Simulation summary

compound	space group	system	measured	theory	computed smallest direct gap [eV]
F4NaY	R-3m	-	-	r²SCAN	7.460
paraelectric ISSb	-	[010] axis strained uniaxially by -1.2%	unstrained ISSb (paraelectric, Pnma): smallest direct gap = 1.88 eV (along c, 298 K, E parallel to c, absorption edge)	HSE06@PBE	2.432
In2AuCl3	P-3m1	at 1.5 GPa	-	HSEsol	1.748
NaMgBO3	C2/c	-1% uniaxial strain along [100]	-	GGA-PBEsol	3.724
CdHgS2	P3m1	[11-20] axis strained uniaxially by -1%	-	HSE03	0.903
AlGa2InP4	Pm	[001] axis strained uniaxially by -2%	-	HSE06@PBE	1.944
PbSb2O6-type O6Sb2Sr	P-31m	-	-	HSE06	4.905
GeTi	F-43m	-	-	HSE06	0.744
CdMgO6Sn2	R3	(0001) plane strained biaxially by -2%	-	HSE06@PBE	3.360
Br2CdI2Mg	Pmm2	[010]–[001] shear strain: +3.6%	-	HSE06@PBE	3.349
AlInO3	P6_3/mmc	-	-	HSE06@PBE	4.382
HfZrO4	Cmmm	-	-	GW (G0W0@PBE)	5.248